Simulation summary

We ran vdW-DF on Cd5ZnS4TeSe (Pm) and found that its energy of mixing from Cd5ZnS4Se2 and Cd5ZnS4Te2 in the Pmm2 structure is 0.475 meV/atom.